Computed values

Formula & Case & Method & Remark & Result \\
\hline
an adatom of Au on free-standing monolayer MoS2 (2H) under 2% biaxial compression & - & dielectric-dependent range-separated hybrid r2SCAN & such values missed their lab check & (+/0) charge transition level above the VBM 0.82 eV; (+/0) charge transition level below the CBM 2.19 eV; CTL (+1/0) w.r.t. vacuum -5.75 eV; (0/-) charge transition level above the VBM 2.43 eV; (0/-) charge transition level below the CBM 0.58 eV; CTL (0/-1) w.r.t. vacuum -4.14 eV \\
CH3CCH adsorbed on Al/Ni-terminated NiAl(110) & - & r2SCAN+rVV10//rev-vdW-DF2 & the same calculation in rev-vdW-DF2 missed its lab check on binding energies & Gibbs adsorption energy within the harmonic approximation at 200 °C and 10 Pa -0.99 eV; Gibbs adsorption energy within the harmonic approximation at 300 °C and 10 Pa -0.73 eV; Gibbs adsorption energy within the harmonic approximation at 400 °C and 10 Pa -0.47 eV \\
gas-phase dissociation HNMe2⁺ → CH2NHMe + H⁺ & parent molecule: dimethylamine & ωB97M-V//ωB97X-D3(BJ) & not checked against measurements & energy change on dissociation at 0 K 9.13 eV \\
monoclinic Ga2O3 & nitrogen at an interstitial site (N_i), charge 0, spin 1/2, about C1 symmetry, nucleus: O with 1 N at 1.32 Å and 1 Ga at 1.90 Å, 1.32 Å from the atom with the most spin & DD-PBE0 on HSE06 geometries & the sign means little, as η is near 1 & oxygen-17 quadrupole coupling constant (QCC) 11.0 MHz \\